DFT results

r2SCAN+D3(BJ)-ATM predicts that Y3NbO7 [Pnma] (on the lattice of La3NbO7) has a calculated smallest direct gap of 3.341 eV.
PET-OMat-S (machine-learned potential) predicts that tetragonal Pt2 Ta1 V1 [P4/mmm] (remark: without LO-TO splitting) has a top optical phonon of 280 cm⁻¹.
GGA-PBEsol predicts that tetragonal Ag1 Ga5 In1 [P4/mmm] (biaxially strained by -2.4% in the (110) plane) has a calculated band gap of 0.00 eV.
rev-vdW-DF2 gives 1T-HfTe2 [P-3m1] ([11-20], [0001] shear strain component = +3.6%) a density of states within about 0.2 eV of the Fermi level of 0.292 states/eV per atom, a mean Fermi velocity of 4.589 10⁵ m/s, an energy relative to the unstrained cell of 2.018 meV/atom and a shear stress of 0.608 GPa.